Within r2SCAN shifted to the HSE06 gap, La3PO3 (space group C2/m) is found to have a refractive index extrapolated to infinite wavelength of 2.53, an ion-clamped dielectric constant of 6.41, a n(589 nm) of 3.07, an optical anisotropy Δn in the long-wavelength limit of 0.231, a birefringence Δn at 589 nm of 1.059 and a photon energy at which the direct absorption coefficient reaches 1 μm⁻¹ of 1.99 eV.